Computed values

Calculations on Ge2S3Se (#6) (biaxially strained by +1% in the (100) plane) with DFT-LDA yield a volume of 19.5 Å³ per atom. Calculations on Fe8SbAs2P (#44) with SCAN+rVV10 (remark: doubtful) yield a volume of 14.0 Å³ per atom. Calculations on Fr4Au4Se3S (#44) (at 1.5 gigapascals) with GGA-PBEsol yield a volume of 33.2 Å³ per atom. Calculations on Rb2NbCl6 (#225) with MACE-MPA-0 (machine-learned potential) yield a volume of 30.8 Å³ per atom. Calculations on CaBeSbH (P3m1) with PET-OMAD-S (machine-learned potential) yield a volume of 16.7 Å³ per atom. With SevenNet-l3i5 (machine-learned potential), we obtain for GaAl3BP5 (#160) a volume of 18.9 Å³ per atom. Calculations on Ga3AlPAs3 (#25) with r²SCAN yield a volume of 22.2 Å³ per atom. Calculations on Mg3CdZn2Se6 (P3m1) with GGA-PBEsol yield a volume of 25.2 Å³ per atom.